Simulation summary

formula & space group & system & method & remark & highest Γ-point phonon frequency [cm-1] \\
\hline
PdIn & Pm$\bar{3}$m, no. 221 & - & SevenNet-l3i5 (machine-learned potential) & without LO-TO splitting & 124 \\
In$_2$Ga$_2$AlAs$_5$ & Imm2, no. 44 & same cell size and shape as In$_2$Ga$_2$AlSb$_5$ & r²SCAN & without LO-TO splitting & 264 \\
Na$_5$H$_4$F & R$\bar{3}$m, no. 166 & - & PET-MAD-S 1.6 (machine-learned potential) & without LO-TO splitting & 913 \\
Pb2SnSiAs4 & I-4 & on the lattice of Cd2SnSiAs4 & r²SCAN & without LO-TO splitting & 413 \\